Simulation summary

SevenNet-0 (machine-learned potential) gives Hf6Co4SiGe5 (Cm) an enthalpy of formation of -0.73 eV atom⁻¹.

PBEsol gives the (110) facet of Ta2Ru3Al (P4/mmm) (8.8 Å thick film) a WF of 4.69 eV.

r2SCAN+D3(BJ) gives an In_i[0] center in In3Ga4As7 (R3) (28-site supercell, all Δμ = 0 relative to the elemental phases) (remark: doubtful: it includes the strain energy of another functional's geometry) a defect formation enthalpy ΔHf of 2.94 eV.

LDA predicts that RuNi4Al5 (P4/m) (remark: doubtful: it includes the strain energy of another functional's geometry) has an enthalpy of formation of -0.70 eV atom⁻¹.

SevenNet-l3i5 (machine-learned potential) gives the (11-20) facet of LiCrSe2 (R-3m) (11.0 Å thick film) an E_surf of 0.62 J/m^2.

r2SCAN+D3(BJ)-ATM predicts that the (10-10) facet of Ir2B3 (P6_3/mmc) (8.0 Å thick film) has a N(E) within ~0.2 eV of EF of 0.219 states/eV per atom.

PBEsol gives ZrTa2NbN4 (P4mm) an elastic stiffness c33 of 602.8 GPa, an elastic stiffness c44 of 93.27 GPa, a Poisson's ratio (Voigt–Reuss–Hill average) of 0.299, a longitudinal sound velocity vl (polycrystalline) of 6.740 km/s, a polycrystalline shear wave velocity of 3.610 km/s and an elastic-constant Debye temperature TD of 543.3 K.

PBEsol predicts that a V_As[0] center (next to 2 Al and 2 Ga) in GaAl5P4As2 (Cm) (36-site supercell, all Δμ = 0 relative to the elemental phases) (remark: doubtful) has a defect formation enthalpy ΔHf of 3.27 eV.

HSE06 predicts that a Ga_Ge center in Zn2SnGeN4 (I-4) (substitution level 1/5) has a computed width of the largest electronic gap close to EF of 1.903 eV and a computed energy separation between the highest filled and lowest empty states of 0.000 eV.

r2SCAN predicts that a Nb_Sc center in rock-salt ScN (substitution level 1/16) has a lattice parameter a of 4.484 Å, a mean dopant-site bond length (CN = 6) of 2.176 Å and a relative change in volume per atom of -0.944 %.

r2SCAN predicts that Ir2PtGe4 (C2/m) has a N(E) within ~0.2 eV of EF of 0.257 states/eV per atom.

HISS predicts that the (11-20) surface of YSeF (P63/mmc) (3.9 Å film) has an E_vac − E_CBM of 4.62 eV.

WC predicts that a thin (0001)-oriented layer of Zr2CuZn6 (with a thickness of about 11 Å, orientation given in the ordered crystal's own axes) has a N(E) within ~0.2 eV of EF of 0.878 states/eV per atom.

r2SCAN gives BeCN2 (I-4m2) an enthalpy of formation of -0.57 eV atom⁻¹.

LDA gives a Re_Pt center in PtTe (R-3m) (substitution level 1/14) (remark: doubtful: it includes the strain energy of another functional's geometry) a ΔE_sub of 1.93 eV.

PBEsol predicts that an Ir_Ga center in MAX-phase V2GaC (x_Ir = 12.5%) has a N(E) within ~0.4 eV of EF of 0.551 states/eV per atom.